Q: What does r²SCAN+rVV10 give for AsILa4O4 (P4/mmm, tetragonal)?
A: The theoretical density is 6.23 g/cc, the ΔE vs. competing phases is 25 meV atom⁻¹ and the cohesive energy E_c is 6.42 eV per atom.